[DFT (r2SCAN)] Si dangling bond (backed by two N and one O) with P in place of the Si near the interface of Si4O5N2 on Si(001), 4.1 Å into the a-Si4O5N2 from interface 1 (remark: one site in one model; includes a wider rearrangement of the stack; not checked against measurements): passivation reaction energy (negative if exothermic) exchanging atoms with black P and Si (Fermi level at mid-gap of Si) = 0.64 eV